bare Co(0001), surface Co atom (bonded to 9 Co, and to N of the adsorbate; 0.2 Å above the adsorbate-free surface's top heavy atom; one of 2 alike) beside the adsorbed product of the step SiMe3* → SiMe2* + Me* (earlier: SiMe3(NMe2) dissociates at its bond to NMe2), coverage 1.19 per nm²
functional: r2SCAN ΔSCF on r2SCAN+rVV10 geometries
remark: its lab check passed, but had no case like this; its calibration, in a metal, may not carry over; the product may have lower forms; about the mean of a spin-split line
BE(Co 2p3/2) relative to the Fermi edge with single-line experimental calibration: 778.38 eV